LaScPd2Ga2 (P-3m1), (10-10) surface, 11.5 Å film by BLYP => work function Φ 3.99 eV
Zr2TaSe6, neutral Ta vacancy in a sheet, 36-atom cell by DFT-LDA => work function Φ 5.79 eV
tetragonal ScLa₄Mg₃ (110) (No. 123), 11.0 Å film by r2SCAN meta-GGA (remark: doubtful: the cells may differ in a second way, such as a distortion that only some of them made, so their differences needn't come from the stated change) => work function Φ 2.88 eV
TiSiC2 (Pmc21), (110) surface, 11.4 Å film by GGA-PBEsol => work function Φ 4.01 eV
ZnAl3 (C2/m), (010) surface, 7.0 Å film by HSE06 hybrid DFT => work function Φ 4.07 eV
Hf4CN (Cmmm), (010) surface, 15.1 Å film by DFT-LDA => work function Φ 2.99 eV
Nb3Br8 (P-3m1), sheet, 1 layer by MGGAC (remark: doubtful) => work function Φ 4.74 eV
tetragonal GaZnCuIr (100) (No. 119), 5.7 Å film by HSE06 hybrid DFT => work function Φ 4.49 eV
tetragonal Rb₂CrCl₄ (dirubidium chromium tetrachloride) (No. 139), (100) surface, 9.9 Å film by PBEsol+U => work function Φ 3.51 eV
AuMgBa, thin film exposing the (101) face, about 12 Å thick (on the ordered crystal's own axes), with Si for the outermost Au by r2SCAN meta-GGA => work function Φ 3.43 eV
cubic Sn₂Ca₆O (111) (No. 225), 22.5 Å film by PBEsol+D3(BJ) => work function Φ 3.31 eV
InZrSc₂, thin film exposing the (100) face, about 13 Å thick ({110} on the underlying tetragonal axes), with Er for the outermost Sc by GGA-PBEsol => work function Φ 3.23 eV
monoclinic SnWS₄ (No. 8), freestanding sheet, 3 layers by r²SCAN+rVV10 (remark: doubtful: the result may have an error that comes from the set-up or the analysis) => work function Φ 6.04 eV
tetragonal RhNbBaAs₂ (100) (No. 119), 12.2 Å film by r²SCAN+SOC => work function Φ 3.90 eV
tetragonal Al₄GaPt (110) (No. 141), 6.3 Å film by GGA-PBEsol => work function Φ 4.64 eV
PtTa, thin film exposing the (110) face, about 9 Å thick ({11-22} on the underlying hexagonal axes), with Pd for the outermost Pt by WC => work function Φ 4.40 eV
tetragonal Zr₄GeSi (101) (No. 124), 4.1 Å film by HSE06 hybrid DFT => work function Φ 3.53 eV
monoclinic GaAg₂Sr₂ (100) (No. 15), 20.0 Å film by r2SCAN meta-GGA => work function Φ 2.34 eV
tetragonal CrMn₂CGe (100) (No. 140), 5.2 Å film by HSE03 (remark: doubtful) => work function Φ 3.86 eV
tetragonal AlRh₂Ti (100) (No. 139), 4.1 Å film by GGA-PBEsol => work function Φ 4.49 eV
orthorhombic Al₃CuSc₂YGe₂ (010) (No. 38), 11.8 Å film by v2-sregTM => work function Φ 3.52 eV
V5Cr (P63/mmc), (10-10) surface, 4.3 Å film by r2SCAN meta-GGA => work function Φ 4.19 eV
monoclinic Ta₇Se₁₂ (No. 12), freestanding sheet, 1 layer by r2SCAN meta-GGA => work function Φ 5.49 eV
AgGa2AsSe2 (I-4m2), (100) surface, 6.0 Å film by GGA-PBEsol (remark: doubtful) => work function Φ 4.74 eV
orthorhombic Al₂GaAg₃ (010) (No. 59), 13.1 Å film by r2SCAN meta-GGA => work function Φ 4.13 eV
trigonal ZrHf₂C₂N (101̄0) (No. 164), 8.4 Å film by HSE06 hybrid DFT => work function Φ 4.55 eV
orthorhombic PbSr₂ (010) (No. 62), 10.9 Å film by GGA-PBEsol (remark: doubtful) => work function Φ 2.82 eV
MgYPd2 (P4/mmm), (110) surface, 4.8 Å film by DFT-LDA => work function Φ 3.19 eV
orthorhombic NiHf₂C (110) (No. 63), 16.4 Å film by DFT-LDA => work function Φ 3.65 eV
tetragonal W₄Nb₅ (110) (No. 139), 13.7 Å film by r²SCAN+SOC => work function Φ 4.63 eV
tetragonal Zn₂CuMgSe₄ (100) (No. 121), 8.4 Å film by r2SCAN meta-GGA => work function Φ 3.81 eV
tetragonal ZnPd₆Si (100) (No. 139), 8.1 Å film by HSE03 => work function Φ 4.81 eV